First-principles data

normal spinel MgAl₂O₄, Fe at an interstitial site (Feᵢ) by HSE06 -> d_min(Fe–O), q = +3 1.91 Å, d_min(Fe–O), q = +2 1.87 Å, d_min(Fe–O), q = +1 1.94 Å, d_min(Fe–O), q = 0 1.79 Å, d_min(Fe–O), q = -1 1.91 Å
B-Nb2O5 (C2/c), Fe on Nb's site by HSE06 (remark: this charge state isn't settled) -> d_min(Fe–O), q = -3 1.98 Å, off-centre displacement of the Fe atom at charge -3 0.10 Å
trigonal YOF, Fe on the Y site (Fe_Y) by DD-RSH-CAM -> d_min(Fe–O), q = +3 1.94 Å, off-centre displacement of the Fe atom at charge +3 0.02 Å, d_min(Fe–O), q = +2 1.87 Å, off-centre displacement of the Fe atom at charge +2 0.23 Å, d_min(Fe–O), q = +1 1.92 Å, off-centre displacement of the Fe atom at charge +1 0.05 Å